crystal & space group & system & functional & remark & result \\
\hline
Ag & No. 225 & interstitial B diffusion, path: the lowest for long-range travel & DFT (PBEsol) & this method missed its lab check & migration barrier at a hydrostatic volumetric strain of -1.5% 1.018 eV; migration barrier at a hydrostatic volumetric strain of +1.5% 0.944 eV; minimum hopping barrier among orientations at ε_biaxial = -2% in the (111) plane 0.809 eV; minimum hopping barrier among orientations at ε_biaxial = +2% in the (111) plane 0.764 eV; lowest migration barrier over all orientations with uniaxial stress along [100] giving -1% strain 0.925 eV; lowest migration barrier over all orientations with uniaxial stress along [100] giving +1% strain 0.944 eV \\
alpha-Co & - & interstitial F diffusion, path: the lowest for long-range travel & RPBE & a rival form or path lies close; this method missed its lab check & migration barrier at a hydrostatic volumetric strain of -1.5% 0.370 eV; migration barrier at a hydrostatic volumetric strain of +1.5% 0.370 eV; migration energy at -2% biaxial strain in the (001) plane 0.357 eV; lowest migration barrier over all orientations with uniaxial stress along [100] giving -1% strain 0.348 eV; lowest migration barrier over all orientations with uniaxial stress along [100] giving +1% strain 0.336 eV \\
c-BN & - & interstitial Ru diffusion, path: the lowest for long-range travel, charge +1 & r2SCAN meta-GGA & a rival form or path lies close; not checked against measurements & migration barrier at a hydrostatic volumetric strain of -1.5% 2.233 eV; migration barrier at a hydrostatic volumetric strain of +1.5% 2.348 eV; minimum hopping barrier among orientations at ε_biaxial = -2% in the (001) plane 2.347 eV; minimum hopping barrier among orientations at ε_biaxial = +2% in the (001) plane 2.487 eV; lowest migration barrier over all orientations with uniaxial stress along [110] giving -1% strain 2.342 eV; lowest migration barrier over all orientations with uniaxial stress along [110] giving +1% strain 2.298 eV \\
fcc Au & - & Pt–vacancy pair moving on the Au sublattice, path: the lowest for long-range travel & DFT (PBEsol) & a rival form or path lies close; this method missed its lab check & migration barrier at a hydrostatic volumetric strain of -1.5% 1.265 eV; migration barrier at a hydrostatic volumetric strain of +1.5% 1.168 eV; minimum hopping barrier among orientations at ε_biaxial = -2% in the (111) plane 1.224 eV; minimum hopping barrier among orientations at ε_biaxial = +2% in the (111) plane 1.166 eV; lowest migration barrier over all orientations with uniaxial stress along [100] giving -1% strain 1.192 eV; lowest migration barrier over all orientations with uniaxial stress along [100] giving +1% strain 1.153 eV \\
monoclinic Ga2O3 & - & interstitial Li diffusion, path: the lowest for long-range travel along one line, charge +1 & r2SCAN meta-GGA & not checked against measurements & migration barrier at a hydrostatic volumetric strain of -1.5% 0.373 eV; migration barrier at a hydrostatic volumetric strain of +1.5% 0.344 eV; migration energy at -2% biaxial strain in the (001) plane 0.426 eV; migration energy at +2% biaxial strain in the (001) plane 0.291 eV; activation energy for migration with uniaxial stress along [100] giving -1% strain 0.377 eV; activation energy for migration with uniaxial stress along [100] giving +1% strain 0.342 eV \\
bixbyite In2O3 & - & interstitial Ga diffusion, path: the lowest for long-range travel, charge +3 & r2SCAN meta-GGA & a rival form or path lies close; not checked against measurements & migration barrier at a hydrostatic volumetric strain of -1.5% 0.979 eV; migration barrier at a hydrostatic volumetric strain of +1.5% 1.094 eV; lowest migration barrier over all orientations with uniaxial stress along [110] giving -1% strain 0.970 eV; lowest migration barrier over all orientations with uniaxial stress along [110] giving +1% strain 1.019 eV \\
hexagonal La2O3 & No. 164 & interstitial W diffusion, path: the lowest for long-range travel within one plane, charge +2 & r2SCAN meta-GGA & not checked against measurements & migration barrier at a hydrostatic volumetric strain of -1.5% 2.525 eV; migration barrier at a hydrostatic volumetric strain of +1.5% 1.921 eV; migration energy at -2% biaxial strain in the (001) plane 2.101 eV; migration energy at +2% biaxial strain in the (001) plane 2.194 eV; lowest migration barrier over all orientations with uniaxial stress along [100] giving -1% strain 2.129 eV; lowest migration barrier over all orientations with uniaxial stress along [100] giving +1% strain 2.097 eV \\
w-AlN & - & interstitial Pd diffusion, path: the lowest for long-range travel within one plane, charge 0 & r2SCAN meta-GGA & not checked against measurements & migration barrier at a hydrostatic volumetric strain of -1.5% 1.180 eV; migration barrier at a hydrostatic volumetric strain of +1.5% 1.055 eV; migration energy at -2% biaxial strain in the (001) plane 1.108 eV; migration energy at +2% biaxial strain in the (001) plane 1.055 eV; lowest migration barrier over all orientations with uniaxial stress along [100] giving -1% strain 1.136 eV; lowest migration barrier over all orientations with uniaxial stress along [100] giving +1% strain 1.119 eV \\
β-Si3N4 & P63/m & Ca migration by the interstitial mechanism, path: the lowest for long-range travel along one line, charge +2 & r2SCAN meta-GGA & not checked against measurements & migration barrier at a hydrostatic volumetric strain of -1.5% 0.173 eV; migration barrier at a hydrostatic volumetric strain of +1.5% 0.150 eV; migration energy at -2% biaxial strain in the (001) plane 0.218 eV; migration energy at +2% biaxial strain in the (001) plane 0.119 eV; activation energy for migration with uniaxial stress along [100] giving -1% strain 0.169 eV; activation energy for migration with uniaxial stress along [100] giving +1% strain 0.155 eV \\
hexagonal close-packed Ru & - & Cr–vacancy pair moving on the Ru sublattice, path: the lowest for long-range travel & DFT (PBEsol) & a rival form or path lies close; this method missed its lab check & migration barrier at a hydrostatic volumetric strain of -1.5% 2.124 eV; migration barrier at a hydrostatic volumetric strain of +1.5% 1.990 eV; migration energy at -2% biaxial strain in the (001) plane 2.167 eV; migration energy at +2% biaxial strain in the (001) plane 1.896 eV; lowest migration barrier over all orientations with uniaxial stress along [100] giving -1% strain 2.034 eV; lowest migration barrier over all orientations with uniaxial stress along [100] giving +1% strain 1.995 eV \\
wurtzite GaN & P63mc & Ge migration by the vacancy mechanism, path: the lowest for long-range travel within one plane, on Ga's site, paired with a vacancy of Ga, charge -2 & r2SCAN meta-GGA & a rival form or path lies close; not checked against measurements & migration barrier at a hydrostatic volumetric strain of -1.5% 2.557 eV; migration barrier at a hydrostatic volumetric strain of +1.5% 2.698 eV; migration energy at -2% biaxial strain in the (001) plane 2.460 eV; migration energy at +2% biaxial strain in the (001) plane 2.770 eV; lowest migration barrier over all orientations with uniaxial stress along [100] giving -1% strain 2.498 eV; lowest migration barrier over all orientations with uniaxial stress along [100] giving +1% strain 2.604 eV \\
HfO2 & No. 29 & interstitial W diffusion, path: the lowest for long-range travel along one line, charge +2 & r2SCAN meta-GGA & a rival form or path lies close; a doubtful electronic state; not checked against measurements & migration barrier at a hydrostatic volumetric strain of -1.5% 2.773 eV; migration barrier at a hydrostatic volumetric strain of +1.5% 2.877 eV; migration energy at -2% biaxial strain in the (001) plane 2.436 eV; activation energy for migration with uniaxial stress along [100] giving -1% strain 2.825 eV; activation energy for migration with uniaxial stress along [100] giving +1% strain 2.847 eV \\
face-centered cubic Rh & - & Pt–vacancy pair moving on the Rh sublattice, path: the lowest for long-range travel & DFT (PBEsol) & a rival form or path lies close; this method missed its lab check & migration barrier at a hydrostatic volumetric strain of -1.5% 2.109 eV; migration barrier at a hydrostatic volumetric strain of +1.5% 1.953 eV; minimum hopping barrier among orientations at ε_biaxial = -2% in the (111) plane 2.101 eV; minimum hopping barrier among orientations at ε_biaxial = +2% in the (111) plane 1.825 eV; lowest migration barrier over all orientations with uniaxial stress along [100] giving -1% strain 1.987 eV; lowest migration barrier over all orientations with uniaxial stress along [100] giving +1% strain 1.894 eV \\
C54-TiSi2 & - & Zn–vacancy pair moving on the Ti sublattice, path: the lowest for long-range travel along one line & DFT (PBEsol) & a rival form or path lies close; not checked against measurements & migration barrier at a hydrostatic volumetric strain of -1.5% 3.989 eV; migration barrier at a hydrostatic volumetric strain of +1.5% 3.711 eV; migration energy at -2% biaxial strain in the (001) plane 4.094 eV; migration energy at +2% biaxial strain in the (001) plane 3.561 eV; activation energy for migration with uniaxial stress along [100] giving -1% strain 3.870 eV; activation energy for migration with uniaxial stress along [100] giving +1% strain 3.820 eV \\
α-quartz GeO2 & P3121 & H migration by the interstitial mechanism, path: the lowest for long-range travel, charge +1 & r2SCAN meta-GGA & a rival form or path lies close; not checked against measurements & migration barrier at a hydrostatic volumetric strain of -1.5% 0.277 eV; migration barrier at a hydrostatic volumetric strain of +1.5% 0.310 eV; migration energy at -2% biaxial strain in the (001) plane 0.252 eV; migration energy at +2% biaxial strain in the (001) plane 0.353 eV; lowest migration barrier over all orientations with uniaxial stress along [100] giving -1% strain 0.275 eV; lowest migration barrier over all orientations with uniaxial stress along [100] giving +1% strain 0.298 eV \\
4H-SiC & - & As–vacancy pair moving on the Si sublattice, path: the lowest for long-range travel within one plane, charge -2 & r2SCAN meta-GGA & a rival form or path lies close; the supercell may bias an open shell's anisotropy; not checked against measurements & migration barrier at a hydrostatic volumetric strain of -1.5% 2.909 eV; migration barrier at a hydrostatic volumetric strain of +1.5% 2.980 eV; migration energy at -2% biaxial strain in the (001) plane 3.007 eV; migration energy at +2% biaxial strain in the (001) plane 2.912 eV; lowest migration barrier over all orientations with uniaxial stress along [100] giving -1% strain 2.916 eV; lowest migration barrier over all orientations with uniaxial stress along [100] giving +1% strain 2.928 eV \\